Simulation summary

[transition-state theory on r²SCAN+rVV10] amorphous SiO₂ with 4.1 OH/nm², reaction O-H* + MoO2Cl2 → O-MoO2Cl* + HCl at a full inhibitor layer of benzotriazole (bound by benzotriazole + OH* → C6H4N3* + H2O; 2.1 per nm²), less one molecule per cell,, 1.45 nm² slab cell, gas phase at 10 Pa (remark: not checked against measurements; one patch of a glass that a learned potential made; the reference layer relaxed to a lower form; the slab has a lower form; with estimated vibrations): 400 °C desorption rate constant of the gaseous product, as log10(k/s⁻¹) = 12.8, log10 of the reaction probability per surface collision at 400 °C = -6.0
[rev-vdW-DF2] the reaction 60/13 Al3Ta(s) + [Al(N(CH3)2)3]2(g) → 32/13 Al4C3(s) + 6 AlN(s) + 60/13 TaC(s) + 18 H2(g) (remark: this method missed its lab check, putting depositions too far uphill): ΔE_elec of reaction = -13.17 eV, ΔG_rxn (200 °C, each gas at 1 bar) = -26.23 eV, ΔG_rxn (300 °C, each gas at 1 bar) = -28.09 eV, ΔG_rxn (400 °C, each gas at 1 bar) = -29.99 eV
[rev-vdW-DF2] splitting of adsorbed Ta(CH₃)₂Cl₂ into adsorbed Ta(CH₃)₂Cl and one chlorine adatom on the nitrogen-terminated (10-11) plane of epsilon-phase TaN (remark: this method puts whole depositions too far uphill): energy of reaction with all species adsorbed separately = -0.80 eV
[r²SCAN] amorphous In-Zn-O with In:Zn = 1:2, O atom (bonded to 1 In and 3 Zn at 1.97 to 2.12 Å), pristine, quenched model 1 (remark: such values missed their lab check; a learned potential made the glass): nuclear quadrupole coupling constant C_Q of ¹⁷O = -1.80 MHz, EFG tensor asymmetry = 0.27
[r²SCAN] amorphous mixed oxide of indium, gallium and zinc in the atomic proportions 1:2:1, Ga atom (bonded to 5 O; 3.17 Å from the defect) at interstitial H (charge +1; as a hydroxyl; nearest metals Ga at 2.4 Å, Ga at 2.4 Å, Ga at 2.7 Å, Ga at 2.8 Å and Ga at 3.2 Å) (remark: not checked against measurements; a learned potential made the glass; includes a lasting rearrangement of the glass; without the cell's charged background, about 0.2 eV higher per unit of positive charge; with the core hole its sign may differ): initial-state Ga 1s core-level shift (CLS) from the mean Ga binding energy in the defect-free film = 0.17 eV, ΔEB(Ga 1s, initial state) with respect to the same site in the defect-free cell = 0.37 eV
[PBEsol ΔSCF on r²SCAN+rVV10 geometries] pristine RuAl(110), surface Ru atom (bonded to 6 Al and 4 Ru, and to Cl of the adsorbate; 0.1 Å above the adsorbate-free surface's top heavy atom; one of 2 alike) beside reacted AlMeCl2 (split into CH3AlCl (on Ru) and Cl (on Al and Ru)), surface concentration Γ = 1.00 nm⁻² (remark: its lab check passed, but had no case like this; its calibration, in a metal, may not carry over; other products may be lower): Ru 3d5/2 XPS peak position on a Fermi-referenced binding-energy scale calibrated with one measured line = 278.65 eV
[ωB97M-V//r²SCAN+rVV10] CO adsorbed on amorphous Al₂O₃ with 7.2 F per nm², non-dissociative adsorption, θ = 0.90 nm⁻² (remark: not checked against measurements; one small patch, and a learned potential made the glass; the surface is metastable, as it has a lower form): ΔE_ads (negative means binding) = -0.54 eV
[r²SCAN+rVV10] amorphous TiO₂ with 4.1 OH/nm², reaction O-H* + Ru(EtCp)2 → O-Ru(EtCp)* + EtCpH (Ru(EtCp)2 = bis(ethylcyclopentadienyl)ruthenium) at a full inhibitor layer of aniline (bound by aniline + OH* → C6H6N* + H2O; 2.7 per nm²), 1.46 nm² supercell (remark: one patch of a glass that a learned potential made): reacting H-C distance at the transition state = 1.40 Å, reacting Ru-O distance at the transition state = 2.11 Å, reacting O-H distance at the transition state = 1.26 Å, minimum reacting Ru-C separation at the transition state among 5 = 2.18 Å, rTS(Ru–C), longest of 5 reacting contacts = 3.12 Å
[r²SCAN (VASP)] cubic Si in Fd-3m, S_Si at the (111) intrinsic stacking fault, charge state 0: defect relaxation volume away from the fault, in the bulk-like region = -1.1 Å3
[PBEsol + non-self-consistent spin-orbit coupling on rescaled r²SCAN geometries] hexagonal Ru in P6₃/mmc, free-standing (0001) nanofilm (thickness 2.35 nm), thickness 11 ML, temperature 300 K, current direction [11-20] (remark: not checked against measurements): ballistic electrical conductance per unit transverse length = 45.7 G₀/nm, area-normalized ballistic conductance = 1.52 ×10¹⁵ S/m², area-normalized ballistic conductance relative to bulk = 1.04, conductivity normalised by its bulk value at the same constant τ = 0.928
[r²SCAN on r²SCAN+rVV10 geometries] amorphous InGaZnO₄ with 6.9 OH groups/nm², N atom (bonded to 3 Si; accepting an H bond from O) of intact adsorbed trisilylamine, surface concentration Γ = 0.86 nm⁻² (remark: one small patch, and a learned potential made the glass; the surface is metastable, as it has a lower form; at best metastable, as a reacted form is lower): Bader charge on N in the ground state = -2.28 e, atoms-in-molecules (AIM) charge on N with the core vacancy present and its charge counted = -1.72 e, number of electrons gained by the adsorbate on core-hole formation from Bader analysis, which overestimates the charge transfer = 0.14
[ωB97M-V/SMD//B3LYP-D4] first intermediate in the aqueous cleavage of the Si-O bond of Si(OH)2F-OSiH3 (a cluster model of SiO2) by acid hydrolysis with H3O⁺, 4 further explicit waters, etchant at 1 mol/L, associative path; at this point: adduct: WBI(Si–O_leaving) = 0.69, IAO net charge q(Si) of the central atom = 1.93 e, q_IAO(leaving O) = -1.03 e
[HSE] 4H-SiC, (V_Si + N_C) complex, most stable configuration of each charge state (remark: not checked against measurements): (-1/-2) thermodynamic transition level above the valence band edge = 2.33 eV, rate of change with pressure of ET − EV for the (-1/-2) level = 6 meV/GPa, shift per unit pressure of the (-1/-2) trap depth measured from the conduction band edge, EC − ET = -4 meV/GPa
[GGA-PBEsol] wurtzite ZnO, migration of the Hf interstitial, path: the lowest for long-range travel within one plane, charge +4 (remark: not checked against measurements): E_mig = 1.80 eV, activation volume for migration (positive when the barrier increases with pressure) = -0.3 Å3, slope of migration energy vs. tensile biaxial strain in the (001) plane = 91 meV/%, lower limit over orientations of the slope of hopping barrier versus tensile strain, uniaxial loading along [100] = 4 meV/%, maximum strain derivative of the migration barrier over orientations, uniaxial stress along [100] (tensile strain positive) = 37 meV/%
[r²SCAN] cubic Li₂PdIn in F-43m, relaxed using the r2SCAN functional: Fermi velocity averaged over the Fermi surface = 9.94 ×10⁵ m/s
[GGA-PBEsol] Cl substituting for Al at the Σ9 (221)[1-10] symmetric tilt grain boundary in CsCl-type NiAl, 1.35 solute atoms per nm² (remark: not checked against measurements; a lower structure may exist): segregation energy at the most favorable site relative to the corresponding bulk NiAl site, negative if segregating = -1.50 eV